Formula & System & Functional & Remark & Transition level above valence band of 4H-SiC (-1/-2) [eV] \\
\hline
Al on Si's site with added H near the interface of nitrided SiO2 on the polar faces of 4H-SiC & 0.5 Å into the 4H-SiC from interface 1, the Si face, (0001), of 4H-SiC against nitrided SiO2 & DFT (r2SCAN) & one site in one model; a metastable level in HSE06; the same calculation in HSE06 missed its lab check & 1.35 \\